Calculated properties

vacuum-separated Hf₀.₅Zr₀.₅O₂ (100) slab containing 6 cation planes and constructed from the non-centrosymmetric orthorhombic structure (space group Pca2_1), clean slab, biaxial strain of -1.5%, polar axis along c, alternating Hf/Zr layers | r2SCAN+rVV10 (remark: not checked against measurements) | polar displacement in the film's middle as a share of the bulk's (along the bulk's direction): 84 % | polar displacement of the cations relative to the anions in the film's middle (in-plane magnitude): 0.263 Å | polar displacement of the cations relative to the anions in the film's middle (toward the positive face): 0.005 Å
a free-standing (011) film of 8 cation layers cut from polar orthorhombic (Pca21) HfO2, polar axis c, with 1 H2O taken up on each face per 37 Å² cell | r2SCAN+rVV10 (remark: not checked against measurements) | polar displacement in the film's middle as a share of the bulk's (along the bulk's direction): 67 % | polar displacement of the cations relative to the anions in the film's middle (in-plane magnitude): 0.200 Å | polar displacement of the cations relative to the anions in the film's middle (toward the positive face): 0.072 Å
vacuum-separated ZrO₂ (011) slab containing 8 cation planes and constructed from the non-centrosymmetric orthorhombic structure (space group Pca2_1), c-axis polarization, per 38 Å² cell: 1 extra OH⁻ on the positive side, 1 extra H⁺ on the negative side | r2SCAN+rVV10 (remark: not checked against measurements) | polar displacement in the film's middle as a share of the bulk's (along the bulk's direction): 107 % | polar displacement of the cations relative to the anions in the film's middle (in-plane magnitude): 0.218 Å | polar displacement of the cations relative to the anions in the film's middle (toward the positive face): 0.219 Å
free-standing wurtzite (P6_3mc) AlN(0001) slab with 6 cation layers, 2×2 periodicity, ion pairs adsorbed at 3 per 33 Å², OH⁻ on the positive side and H⁺ on the negative side | r2SCAN+rVV10 (remark: not checked against measurements) | polar displacement in the film's middle as a share of the bulk's (along the bulk's direction): 104 % | polar displacement of the cations relative to the anions in the film's middle (in-plane magnitude): 0.001 Å | polar displacement of the cations relative to the anions in the film's middle (toward the positive face): 0.611 Å
free-standing wurtzite (P6_3mc) GaN(101̄0) slab with 6 cation layers, (2×1) cell, 3 HF(ads)/33 Å² on each side | r2SCAN+rVV10 (remark: not checked against measurements) | polar displacement in the film's middle as a share of the bulk's (along the bulk's direction): 100 % | polar displacement of the cations relative to the anions in the film's middle (in-plane magnitude): 0.640 Å | polar displacement of the cations relative to the anions in the film's middle (out-of-plane magnitude): 0.000 Å